Calculated properties

crystal  space group  system  theory  remark  result
1 ML H(fcc)/Ru(0001)  -  reaction BuSH → SBu* + H* (by S-H scission; BuSH = butanethiol), 1.01 nm² periodic slab model  optB88-vdW//r²SCAN+rVV10  r2SCAN+rVV10 missed its lab check on barriers  activation barrier from the adsorbed state 1.04 eV; transition-state energy relative to the separated reactants 0.35 eV
capture of a free electron by vapor-phase HfCl2(NH2) with dissociation to HfCl2⁻ + NH2  -  -  PBE0-D3(BJ)//ωB97X-D3(BJ)  not checked against measurements  thermochemical threshold at 0 K 3.29 eV
polar orthorhombic (Pca21) HfO2 with Ce on 12.5% of the cation sites  -  (111) film at -2% biaxial strain, one quasi-random Hf28Ce4O64 cell  DFT-LDA  not checked against measurements  lattice constant a 5.167 Å; b lattice parameter 5.003 Å; c-axis length 5.042 Å
amorphous multicomponent oxide with In, Ga and Zn cations in a mole ratio of 1:3:2  -  Zn atom (bonded to 4 O; 3.81 Å from the defect) at an O vacancy holding two H (charge +2; as one H on metal and a hydroxyl; the missing O was bonded to 1 In, 1 Ga and 2 Zn; nearest metals Ga at 1.7 Å, Zn at 2.1 Å, Zn at 2.3 Å, In at 2.8 Å and Ga at 3.5 Å)  LAK on r²SCAN geometries  such values missed their lab check; a learned potential made the glass  QCC C_Q for Zn-67 27.1 MHz
3C-silicon carbide  F-43m, cubic  Zr-for-C substitution, charge state +2, Zr relaxed off-center, resembling an interstitial–vacancy pair, free-carrier scattering neglected  HSE06 (partly with r²SCAN force constants) + T-matrix and Boltzmann transport  the same calculation in r2SCAN missed its lab check on dopants that give free carriers; the defect's scattering is probably a little low; may not be converged in the phonon mesh; rough, as it's largely extrapolated to long waves; from a small supercell, whose images affect the defect strongly  phonon thermal conductivity at room temperature and a defect density of 1 × 10²¹ cm⁻³ 54.9 W m-1 K-1
low-density amorphous InGaZnO4 (5.53 g/cm³)  -  O atom (neighbours Ga at 1.84 Å (which has 4 O), Zn at 2.04 Å (5 O), In at 2.15 Å (5 O), In at 2.50 Å (5 O); 2.38 Å from the defect) at an O vacancy holding one H (charge +1; as H on metal; the missing O was bonded to 3 Ga and 1 Zn; nearest metals Ga at 2.1 Å, Zn at 2.2 Å, Ga at 2.4 Å, Ga at 2.5 Å and Ga at 3.1 Å)  LAK ΔSCF on r²SCAN geometries  not checked against measurements; a learned potential made the glass; the structure isn't a minimum in HSE06; without the cell's charged background, about 0.2 eV higher per unit of positive charge  O 1s core-level binding energy shift relative to the O average in the defect-free film 0.38 eV
Pca2₁ HfO2 with 6.25% Si on the cation sites  -  σ = 0, single SQS configuration, Hf30Si2O64  HSE06 on r²SCAN+rVV10 geometries  not checked against measurements  computed band gap (counting any defect levels) 6.09 eV
fcc thallium  -  at the r2SCAN equilibrium geometry  r²SCAN + Boltzmann transport with a constant mean free path  not checked against measurements; the lattice has imaginary phonons at 295 K in one or more functionals  transverse orbital magnetoresistance Δρ/ρ at Bλ = 100 T nm (averaged over three axes) 0.56 %; transverse orbital magnetoresistance Δρ/ρ at Bλ = 1000 T nm (averaged over three axes) 17 %; longitudinal orbital MR (three-axis average, field × mean free path = 100 T nm) 0.34 %; longitudinal orbital MR (three-axis average, field × mean free path = 1000 T nm) 8.2 %
pyrrole adsorbed on bare monoclinic WO3(001)  -  coverage 0.92 per nm², intact  rev-vdW-DF2//r²SCAN+rVV10  -  E_ads (negative for stable adsorption) -0.75 eV
gaseous NH  -  name: imidogen  binary-encounter-Bethe (BEB) theory on Hartree-Fock orbitals with an ωB97M-V threshold  not checked against measurements  maximum total EI cross section 1.98 Å²; energy of the electron-impact ionisation cross-section maximum 88 eV
two-atom system of uncharged Sr and Cd in free space  -  energies in the center-of-mass system, collision at zero impact parameter, lowest state found  scalar-relativistic MP2  not checked against measurements  distance of closest approach at 3000 eV 0.4808 Å
two-atom system of uncharged Ni and Bi in free space  -  lowest electronic state identified  scalar-relativistic r²SCAN  -  energy of the HOMO with the atoms 0.35 Å apart -3.02 eV; energy of the HOMO with the atoms 0.4 Å apart -4.24 eV; energy of the HOMO with the atoms 0.45 Å apart -3.73 eV; energy of the HOMO with the atoms 0.5 Å apart -3.65 eV; energy of the HOMO with the atoms 0.6 Å apart -4.22 eV; energy of the HOMO with the atoms 0.7 Å apart -5.19 eV
single Ir adatom on Ir(111) with 25% of the surface-layer atoms replaced by Pb  -  -  r²SCAN+rVV10  not checked against measurements; a lower site may have been missed; the adatom is metastable, as it's lower once it enters or rearranges the surface; it may sink or react before it hops; the program warned about an electronic state; the added element's arrangement is assumed  E_exch, barrier for swapping with a top-layer atom 0.559 eV
ordinary Si-Si bond close to the interface of SiO2 with Si0.75Ge0.25(001) coherently strained to Si  -  1.6 Å into the Si0.75Ge0.25 from interface 1, total charge 0, reaction: Si-Si + H2 → Si-H + H-Si  r²SCAN + harmonic transition-state theory  one path at one site in one model; only H's modes are counted; no tunnelling; not checked against measurements  KIE (k_H/k_D) of the reverse reaction at 125 °C 3.0; KIE (k_H/k_D) of the reverse reaction at 400 °C 2.0
ionization of [Mo(OH)(H2O)5]²⁺ in water to H⁺ and the conjugate base [Mo(OH)2(H2O)4]⁺  -  -  ωB97M-V/C-PCM//B3LYP-D4 with no outer waters and a literature proton hydration energy  the same calculation in ωB97M-V/SMD missed its lab check  negative base-10 logarithm of the acid dissociation constant at 25 °C -1.8
amorphous oxide of In and Zn in the atomic ratio 5:1  -  O atom (bonded to 3 In and 1 Zn at 1.99 to 2.27 Å), non-defective cell, melt-quench realization 2  r2SCAN meta-GGA  such values missed their lab check; a learned potential made the glass  oxygen-17 quadrupolar coupling C_Q 2.21 MHz; EFG asymmetry parameter η 0.14